Compound, Symmetry, Theory, Result
BaMgGe2, Pnma, r2SCAN meta-GGA, unscreened free-electron (Drude) plasma energy 1.97 eV; lowest principal unscreened plasma frequency 1.36 eV; lowest volume plasmon energy E_p 11.93 eV; total solar absorptance of an opaque surface 55 %; VLT (10 nm film) 27 %; hyperbolic bandwidth 0.00 eV
Na5Zr2F13, C2/m, r2SCAN meta-GGA, first-order pressure coefficient of the electronic gap 18.4 meV/GPa; computed volume deformation potential of the band gap a_V -0.94 eV; computed logarithmic volume derivative of the minimum direct bandgap -0.97 eV; bulk modulus 51.2 GPa
Sc5Al3, I4/mmm, r2SCAN meta-GGA, V/N 20.7 Å³/atom
gammas-Li2FeSiO4, -, r²SCAN+U, minimum silicon–oxygen bond distance d_min 1.64 Å; minimum lithium–oxygen bond distance d_min 1.91 Å; minimum iron–oxygen bond distance d_min 1.98 Å
C7H7NO4, Pna21, r²SCAN+rVV10, ΔE(VB1–VB2) 0.00 eV
Li2ZrBr6, P-31m, r²SCAN+rVV10 shifted to the HSE06 gap, long-wavelength limit of the optical refractive index n_∞ 2.00; high-frequency dielectric constant 3.99; n(589 nm) 2.08; birefringence Δn at long wavelengths 0.020; birefringence at 589 nm 0.019; constringence 16
FeNi3P2, Ibam, r2SCAN meta-GGA, iron electric field gradient (V_zz) -1.32 ×10²¹ V/m²; η_Q(Fe) 0.26; phosphorus electric field gradient (V_zz) -4.91 ×10²¹ V/m²; η_Q(P) 0.48
La13Gd3O24, C2, r2SCAN meta-GGA, elastic stiffness constant C11 185 GPa; elastic stiffness constant C12 98.1 GPa; elastic stiffness constant C13 82.7 GPa; elastic stiffness constant C22 169 GPa; elastic stiffness constant C23 99.1 GPa; elastic stiffness constant C33 187 GPa